{"compound": "FeAl₆", "space_group": "Cmcm", "system": "Zr_Al (site 2 of 3), 1 in 24", "method": "r²SCAN", "cell length a [Å]": 7.470, "lattice constant b [Å]": 6.492, "unit cell dimension c [Å]": 8.639, "relative change in mean atomic volume [%]": 1.994}
{"compound": "Al₇P₂As₃Sb₂", "space_group": "R3m", "method": "r²SCAN", "cell length a [Å]": 4.071, "unit cell dimension c [Å]": 70.04}
{"compound": "A15 Nb₃Au", "system": "Mn_Nb, 1 in 24", "method": "r²SCAN", "cell length a [Å]": 5.209, "mean distance between the dopant and its 14 nearest neighbours [Å]": 3.016, "relative change in mean atomic volume [%]": -0.460}
{"compound": "c-zirconium(IV) nitride", "space_group": "I4̄3d", "method": "r²SCAN", "cell length a [Å]": 6.776, "experiment": "a = 6.74 Å (cubic (c-Zr3N4))"}
{"compound": "NbAu₂", "space_group": "P6/mmm", "system": "Co_Au, 1 in 18", "method": "r²SCAN", "cell length a [Å]": 4.629, "unit cell dimension c [Å]": 2.740, "mean distance between the dopant and its 11 nearest neighbours [Å]": 2.789, "relative change in mean atomic volume [%]": -1.522}
{"compound": "Ta₂AlC MAX phase", "system": "As_Al, 1 in 8", "method": "r²SCAN", "cell length a [Å]": 3.094, "unit cell dimension c [Å]": 13.74, "mean distance between the dopant and its 12 nearest neighbours [Å]": 2.943, "relative change in mean atomic volume [%]": -0.304}
{"compound": "NbW₃Mo₂C₃", "space_group": "P3m1", "method": "r²SCAN", "cell length a [Å]": 3.071, "unit cell dimension c [Å]": 14.03}
{"compound": "Pd₂Sn₄Sb", "space_group": "R3̄m", "system": "Cu_Pd, 1 in 8", "method": "r²SCAN", "cell length a [Å]": 4.496, "unit cell dimension c [Å]": 28.84, "mean distance between the dopant and its 8 nearest neighbours [Å]": 2.788, "relative change in mean atomic volume [%]": -0.323}
{"compound": "lanthanum phosphate (LaPO₄)", "space_group": "P6₂22", "system": "Sn_P, 1 in 6", "method": "r²SCAN", "cell length a [Å]": 7.261, "unit cell dimension c [Å]": 6.648, "mean distance between the dopant and its 4 nearest neighbours [Å]": 1.930, "relative change in mean atomic volume [%]": 3.608}
{"compound": "B1 calcium oxide", "system": "Sb_Ca, 1 in 16", "method": "r²SCAN", "cell length a [Å]": 4.811, "mean distance between the dopant and its 6 nearest neighbours [Å]": 2.417, "relative change in mean atomic volume [%]": 1.024}
{"compound": "Au₅AgSb", "space_group": "P4/mmm", "system": "Cd_Sb, 1 in 4", "method": "r²SCAN", "cell length a [Å]": 4.021, "unit cell dimension c [Å]": 8.461, "mean distance between the dopant and its 8 nearest neighbours [Å]": 2.852, "relative change in mean atomic volume [%]": -0.610}
{"compound": "In2Al2PSb3", "space_group": "Pm", "system": "Si substituting for Sb (site 1 of 3), 1 in 12", "method": "r²SCAN", "cell length a [Å]": 7.490, "lattice constant b [Å]": 4.319, "unit cell dimension c [Å]": 7.613, "mean distance between the dopant and its 4 nearest neighbours [Å]": 2.530, "relative change in mean atomic volume [%]": -1.876}
{"compound": "Ba₂UCuO₆", "space_group": "I4/m", "system": "S_O (4-fold site), 1 in 18", "method": "GGA-PBEsol", "cell length a [Å]": 5.790, "unit cell dimension c [Å]": 9.039, "mean distance between the dopant and its 2 nearest neighbours [Å]": 2.327, "relative change in mean atomic volume [%]": 4.063}
{"compound": "BaCu₂O₂", "space_group": "I4₁/amd", "system": "Ni_Cu, 1 in 12", "method": "r²SCAN", "cell length a [Å]": 5.724, "unit cell dimension c [Å]": 10.04, "mean distance between the dopant and its 2 nearest neighbours [Å]": 1.815, "relative change in mean atomic volume [%]": -0.124}
{"compound": "MgZn₇S₅Te₃", "space_group": "Cm", "system": "As_S (site 4 of 5), 1 in 10", "method": "r²SCAN", "cell length a [Å]": 27.54, "lattice constant b [Å]": 3.963, "unit cell dimension c [Å]": 7.068, "mean distance between the dopant and its 4 nearest neighbours [Å]": 2.396, "relative change in mean atomic volume [%]": 0.533}
{"compound": "CdZn₃Se₂Te₂", "space_group": "R3m", "method": "HSE", "cell length a [Å]": 4.269, "unit cell dimension c [Å]": 41.81, "calculated density [g/cc]": 5.449, "⟨d_NN⟩ [Å]": 2.552, "minimum distance between any two atoms [Å]": 2.465}